1. Bi13Sb2 (C2/m): r²SCAN, intrinsic part, bands filled at 300 K r²SCAN intrinsic SHC for a spin current polarized along its flow direction 91 ħ/e S/cm, r2SCAN SHC 878 ħ/e S/cm
2. Pa2ReC2 (I4/mmm): r²SCAN, intrinsic part, bands filled at 300 K (remark: without its moments) r²SCAN intrinsic SHC for a spin current polarized along its flow direction 36 ħ/e S/cm, r2SCAN SHC 365 ħ/e S/cm